Computed values

According to DFT-r2SCAN, O_i point defect near the interface of a-La2O3 on a-SiO2 (in amorphous La2O3, 4.4 Å from interface 1, coordinated by 2 La and 1 Si in charge state +2 and by 2 La and 1 Si in charge state -2) (remark: one site in one model; a metastable level in HSE06; includes a wider rearrangement of the stack; the defect moves or rebonds away from this site; its depth differs with its charge; the same calculation in HSE06 missed its lab check) has a -1/-2 trap level above the valence band edge of amorphous La2O3 of 0.39 eV.